Calculated properties

Ir5Fe4V4 (I4/m) by PBEsol -> density of electronic states g(E) within roughly 0.4 eV on either side of the Fermi level 0.999 states/eV per atom, arithmetic mean of the Voigt and Reuss shear moduli 150.1 GPa, E_Hill 385.4 GPa, C11 475.9 GPa, C12 205.9 GPa, C13 225.4 GPa
Pt5Fe3 (C2/c), Al_Fe center (next to 4 Fe and 8 Pt), sublattice concentration 1/12 by r2SCAN -> lattice parameter along the a axis 10.44 Å, b 9.524 Å, lattice parameter c 5.213 Å, mean dopant-site bond length (CN = 12) 2.701 Å, volume change per atom 0.161 %
TaRh2 (I41/amd), (001) surface, 12.0 Å film by optB86b-vdW -> computed electronic band gap 0.00 eV
ordered Hf1.5Zr0.5BiP (P3m1) by HSE06 -> density of electronic states g(E) within roughly 0.4 eV on either side of the Fermi level 0.241 states/eV per atom
NiPtFe4(110) surface (Pmmm), 8.3 Å slab by PBEsol (remark: doubtful) -> surface formation energy 2.29 J/m2
indium orthophosphate (I41/amd) by HSE06 -> computed maximum gap around the Fermi energy 5.134 eV, computed gap between the highest occupied and lowest unoccupied levels 5.134 eV; vs expt.: InPO4 (orthorhombic, Cmcm): band gap 4.5 eV
MnRbCs2O4(100) surface (Imm2), 6.3 Å slab by HSE06 -> surface formation energy 0.28 J/m2
Fe3RuY2(10-10) surface (P63/mmc), 4.4 Å slab by PBEsol -> electron work function 2.92 eV
HfOsAs (P-62m), (10-10) surface, 5.6 Å film by PBEsol -> ⟨dNN⟩ 2.531 Å, z_max − z_min of the slab's atomic positions 4.218 Å, shortest interatomic distance d_min 2.435 Å
Cr21V2Nb (C2/m) by PBEsol -> density of electronic states g(E) within roughly 0.4 eV on either side of the Fermi level 0.656 states/eV per atom, arithmetic mean of the Voigt and Reuss shear moduli 119.0 GPa, E_Hill 310.7 GPa, highest zone-center phonon frequency of the computed cell 355.8 1/cm, mixing energy relative to VCr7 and NbCr7 in the P4/mmm structure 3.034 meV atom⁻¹, ν_VRH 0.306
Ru3GeSi2(110) surface (P4/mmm), 4.2 Å slab by HSE06 -> density of electronic states g(E) within roughly 0.2 eV on either side of the Fermi level 0.342 states/eV per atom
Rb2GeClI2Br (Immm) by PET-MAD-S 1.6 (machine-learned potential) -> arithmetic mean of the Voigt and Reuss shear moduli 7.62 GPa, E_Hill 19.92 GPa, highest zone-center phonon frequency of the computed cell 115.3 1/cm, ν_VRH 0.307, polycrystalline longitudinal elastic wave velocity vl 2.670 km s⁻¹, polycrystalline transverse sound velocity 1.408 km s⁻¹
Al2Zn2Ca, (100) surface slab, thickness of about 8 Å, with substitution of the outermost Al by Ge by r2SCAN -> electron work function 3.91 eV
AlGa2NiRu2TiHf2 (Pm) by r2SCAN -> ρ 9.844 g/cm³, ⟨dNN⟩ 2.559 Å, lattice parameter along the a axis 7.048 Å, b 3.221 Å, lattice parameter c 7.049 Å, ∠(a, c) of the conventional cell 118.7 °
PdSr2Ge2 (C2/m) by PBEsol -> volume per atom 25.1 Å³/atom
Ti3InN (Cmmm), neutral In-on-Ti antisite (15-fold site), 30-atom cell, from the pure elements by r2SCAN -> formation enthalpy 2.50 eV
GaIn2P2As (Cm), In_Ga^{×} center (next to 1 As and 3 P), 36-atom host supercell, chemical potentials taken from the elemental phases by HSE06 (remark: doubtful: it includes the strain energy of another functional's geometry) -> formation enthalpy 0.20 eV
rutile SnO2 (P42/mnm), Ir substituting for Sn, 1 in 8 by LDA -> total spin moment ms of the cell 1 Bohr magnetons, highest spin magnetic moment among all atomic sites 0.601 Bohr magnetons
SnCuSb (P3m1), V_Sb^{×} center, 27-atom simulation cell by HSE06 -> density of electronic states g(E) within roughly 0.4 eV on either side of the Fermi level 0.325 states/eV per atom
BeBaPH(11-20) surface (P3m1), 17.9 Å slab by r2SCAN -> computed Eg^dir 2.030 eV
GaCdNO(110) surface (Pca21), 8.9 Å slab by r2SCAN -> conduction band minimum below the vacuum level 4.42 eV
In6NPSb4 (Pmm2), V_In^{×} center (next to 2 N), 24-atom simulation cell by r²SCAN+SOC -> density of electronic states g(E) within roughly 0.4 eV on either side of the Fermi level 0.271 states/eV per atom
Mg2SrAs2(10-11) surface (P-3m1), 10.1 Å slab by HISS (remark: doubtful: it includes the strain energy of another functional's geometry) -> surface formation energy 0.54 J/m2
Ge3N4, (0001) film, about 8 Å thick, with As for the outermost N by PBEsol -> conduction band minimum below the vacuum level 4.65 eV